Simulation summary

According to PBEsol ΔSCF on r2SCAN+rVV10 geometries, a surface Ir atom (bonded to H and 9 Ir; level with the adsorbate-free surface's top heavy atom; one of 2 alike) beside reacted SiH(NMe2)3 (split into C6H18N3Si (on Ir) and H (on Ir)) on bare Ir(111) (coverage 0.98 per nm²) (remark: its lab check passed, but had no case like this; other products may be lower) has a core-level Ir 4f7/2 binding energy (from the Fermi level, calibrated to one measured line) of 60.35 eV and a core-level Ir 4f7/2 binding-energy shift (relative to the substrate's own line) of -0.46 eV. According to HSE06 on r2SCAN geometries, a Ga atom (bonded to 5 O; 3.48 Å from the defect) at an O vacancy (charge +2; the missing O was bonded to 1 In, 2 Ga and 1 Zn; nearest metals In at 2.2 Å, Zn at 2.4 Å, Ga at 2.5 Å, Ga at 2.8 Å and In at 3.1 Å) in amorphous InGaZnO4 quenched at 3 K/ps (remark: such values missed their lab check; a learned potential made the glass) has a quadrupole coupling C_Q of ⁷¹Ga of -15.0 MHz. At the DFT-PBEsol level, wz-Al0.83Sc0.17N with a cation-site Lu concentration of 16.7% (fully relaxed, single Al32Sc8Lu8N48 SQS) (remark: not checked against measurements) shows a lattice constant a of 3.293 Å and a lattice constant c of 5.041 Å. At the hybrid DFT (HSE06) level, Ca3Ni7B2 [#166] (DFT-r2SCAN optimised crystal structure) shows a ballistic conductance per area (across the (0001) plane) of 0.236 ×10¹⁵ S/m², a ballistic conductance per area (across the (10-10) plane) of 0.180 ×10¹⁵ S/m², a ballistic conductance per area (across the (11-20) plane) of 0.180 ×10¹⁵ S/m² and a ballistic conductance per area (across the (10-11) plane) of 0.183 ×10¹⁵ S/m². According to rev-vdW-DF2, Al(N(CH3)2)I2 adsorbed on Al-terminated Al3Ti(110) (remark: this method missed its lab check on binding energies) has a harmonic free energy of adsorption at 10 Pa (200 °C) of -1.22 eV, a harmonic free energy of adsorption at 10 Pa (300 °C) of -0.92 eV and a harmonic free energy of adsorption at 10 Pa (400 °C) of -0.63 eV. According to DD-PBE0 on HSE06 geometries, an Au_i center in beta-trisilicon tetranitride (charge 0, spin 1/2, about C3h symmetry, nucleus: Si with 4 N at 1.73 to 1.74 Å, 3.96 Å from the atom with the most spin, mean of 6 alike) has a net spin on the atom (in its Voronoi cell) of 0.002 electrons. At the hybrid DFT (HSE06) level, a C_i center in aluminium nitride (AlN) (minimum-energy geometry along the jump path) (remark: a rival form or path lies close; not checked against measurements) shows a lowest principal value of the elastic dipole (positive if it expands the crystal) (charge +2, Fermi level at the valence band top) of 8.5 eV, a middle principal value of the elastic dipole (positive if it expands the crystal) (charge +2, Fermi level at the valence band top) of 8.5 eV and a highest principal value of the elastic dipole (positive if it expands the crystal) (charge +2, Fermi level at the valence band top) of 30.7 eV. At the r2SCAN+rVV10 level, a surface Si atom (bonded to 3 Si, and to Cl of the adsorbate; 0.3 Å below the adsorbate-free surface's top heavy atom) beside the adsorbed product of the step MoO2Cl2 → MoO2Cl* + Cl* on pristine p(2×2)-reconstructed Si(100) with buckled dimers (adsorption density 0.85 nm⁻²) (remark: the product may have lower forms) shows a shortest bond length Si-Si of 2.35 Å, a longest bond length Si-Si of 2.41 Å and a bond length Si-Cl (to the adsorbate) of 2.07 Å. At the one-shot HSE06 on r2SCAN+rVV10 orbitals and geometries level, a polar o-phase (Pca21) ZrO2 (111) film with 2 layers of metal ions and vacuum on both sides (polar axis along c, 4 H2O adsorbed on each surface and 1 H⁺ transferred from the positive to the negative surface per 46 Å² cell) (remark: not checked against measurements; some molecules are loosely bound and turn easily; sensitive to the arrangement of H) shows a change in ionisation energy from the bare film (from the bulk band edge, mean of both faces) of -1.39 eV. At the RPBE//rev-vdW-DF2 level, the reaction Al(CH3)3F* + MoF4* → Al(CH3)2F* + Mo(CH3)F4* on Mo(110) shows an activation barrier from the separately adsorbed reactants of 1.45 eV. At the one-shot HSE06 on r2SCAN+rVV10 orbitals and geometries level, a slab model of the monoclinic Hf0.5Zr0.5O2 (-101) surface (P21/c, free-standing, 8 cation layers) (ordering: alternating Hf/Zr planes, biaxial strain: -1.5%, adsorbates: none) (remark: not checked against measurements) shows a surface energy (mean of both faces, relative to the equally strained crystal) of 1.38 J/m2, an energy relative to the bulk monoclinic (P21/c) phase without strain of 377.7 meV per cation and an energy of the equally strained crystal that it was cut from relative to the bulk monoclinic (P21/c) phase without strain of 12.2 meV per cation. At the detailed balance with unit sticking on optB88-vdW//rev-vdW-DF2 level, the MoOI4 adsorbate on the Si termination of hexagonal MoSi2(10-11) (remark: the same calculation in rev-vdW-DF2 missed its lab check on binding energies) shows a log10 of the desorption rate constant in s⁻¹ (200 °C) of -21.0, a log10 of the desorption rate constant in s⁻¹ (300 °C) of -14.1 and a log10 of the desorption rate constant in s⁻¹ (400 °C) of -9.3. At the r2SCAN+rVV10//rev-vdW-DF2 level, CO_ads on tungsten (110) (remark: the same calculation in rev-vdW-DF2 missed its lab check) shows an adsorption energy (negative if bound) of -2.33 eV and a formation energy (against CH4(g), H2O(g) and H2(g)) of 0.74 eV. According to PBE0-D3(BJ)//ωB97X-D3(BJ), the gas-phase dissociation tBuCl → CH3CClCH3 + CH3 (parent molecule: tert-butyl chloride) (remark: not checked against measurements) has a bond dissociation energy at 0 K of 3.49 eV. According to harmonic transition-state theory on r2SCAN+rVV10//rev-vdW-DF2, the reaction Mo(N(CH3)2)2* + H* → Mo(N(CH3)2)* + HN(CH3)2* on Si-terminated Mo5Si3(110) (remark: the same calculation in rev-vdW-DF2 missed its lab check on barriers; the saddle is only one stage's, and another may be higher; DFT didn't follow the whole path) has a log10 of the forward rate constant in s⁻¹ (200 °C, per site at unit coverages) of 1.4, a log10 of the forward rate constant in s⁻¹ (300 °C, per site at unit coverages) of 3.6, a log10 of the forward rate constant in s⁻¹ (400 °C, per site at unit coverages) of 5.1 and a log10 of the backward rate constant in s⁻¹ (300 °C, per site at unit coverages) of 6.8. At the BEEF-vdW on rev-vdW-DF2 geometries level, an ordered monolayer of the silanetriol C11H27NO3Si (O-H* + R-Si(OH)3 → O-Si(OH)2R* + H2O, R = 11-aminoundecyl) on α-cristobalite SiO2(101) with 4.9 Q³ silanols per nm² (remark: this kind of calculation missed its lab check; the silanes aren't cross-linked) shows a packing density with the lowest energy per molecule (out of 2.45 and 4.9) of 2.45 molecules/nm². At the r2SCAN on r2SCAN+rVV10 geometries level, a free-standing (100) film of 6 cation layers cut from brookite (Pbca) TiO2 (indexed on a 9.2 × 5.4 × 5.1 Å cell, with 1 × (O replaced by 2 F) on each face per 28 Å² cell) (remark: not checked against measurements; these methods wrongly put other TiO2 phases below rutile) shows an energy relative to the bulk rutile (P42/mnm) phase and free HF and H2O at 0 K of 6.4 meV per cation and an energy of the crystal that it was cut from relative to the bulk rutile (P42/mnm) phase of -28.7 meV per cation. At the one-shot HSE06 on r2SCAN+rVV10 orbitals and geometries level, a slab model of the monoclinic HfO2 (-111) surface (P21/c, free-standing, 5 cation layers) (pristine surfaces, 2D lattice optimized, areas of the initial as-cut cell) (remark: not checked against measurements; the k-mesh can miss a band edge) shows an electron affinity (from the bulk band edge, mean of both faces) of 2.26 eV. At the DFT (r2SCAN) level, an O atom (bonded to 2 Ga and 1 Zn; 2.34 Å from the defect) at an O vacancy (charge +2; the missing O was bonded to 2 In and 2 Zn; nearest metals Zn at 1.8 Å, Zn at 2.1 Å, In at 2.3 Å, In at 2.7 Å and Ga at 3.3 Å) in amorphous In-Ga-Zn oxide (In:Ga:Zn = 2:1:1) (remark: such values missed their lab check; a learned potential made the glass; includes a lasting rearrangement of the glass) shows a quadrupole coupling C_Q of ¹⁷O of 5.46 MHz and a field-gradient asymmetry η of 0.52. At the r2SCAN ΔSCF on r2SCAN+rVV10 geometries level, a surface O atom (bonded to 3 Al; accepting an H bond from O; 2.9 Å below the adsorbate-free surface's top heavy atom) beside intact adsorbed GeCl4 on amorphous Al2O3 with 7.2 OH groups/nm² (adsorption density 0.90 nm⁻²) (remark: its lab check passed, but had no case like this; one small patch, and a learned potential made the glass; the surface is metastable, as it has a lower form; a bond of the surface opens) shows a core-level O 1s binding energy (from the vacuum level of the adsorbate-free surface, calibrated to one measured line) of 536.06 eV, a core-level O 1s binding-energy shift (relative to the substrate's own line) of 0.03 eV, an initial-state part of the O 1s shift (relative to the substrate's own line) of -0.01 eV and a final-state (screening) part of the O 1s shift (relative to the substrate's own line) of 0.04 eV. According to DFT (r2SCAN), rammelsbergite (nickel diarsenide) (r²SCAN geometry, c < a < b setting) has a mean Fermi velocity of 5.65 ×10⁵ m/s. At the DD-PBE0 level, N2 as a molecular interstitial in an amorphous oxide with cation composition In:Ga = 1:5 (εF at the CBM, chemical potential taken from N2 gas) (remark: a learned potential made the glass; not checked against measurements; without dispersion) shows a standard deviation over sites beside voids of the formation energy (charge 0) of 0.36 eV. At the optB88-vdW//rev-vdW-DF2 level, an adlayer of atomic F on Si-terminated MnP-type RhSi(011) (axes b < a < c) (1.58 nm² cell) (remark: not checked against measurements; the surface itself rearranges; lies above a mixture of thinner and denser layers in rev-vdW-DF2) shows a mean formation energy per adsorbate (7.6 per nm², against F2(g)) of -3.86 eV. At the transition-state theory on r2SCAN+rVV10 level, the reaction PH2* → PH* + H* (decomposition of an adsorbed fragment; the group's H moves to a surface Ge atom that is bonded to its site, and its P atom bonds to a surface Ge atom that is bonded to its site) at neighbouring atoms of two dimers in one row (Ge-PH2 and Ge-H) on clean Ge(001)-(2×1) apart from the reaction site (lateral cell area of 2.56 nm²) (remark: this method missed its lab check on barriers) shows a log10 of the rate constant of crossing the barrier in s⁻¹ (300 °C) of 5.5, a log10 of the rate constant of crossing the barrier in s⁻¹ (400 °C) of 6.6 and a log10 of the rate constant of crossing the barrier in s⁻¹ (500 °C) of 7.3.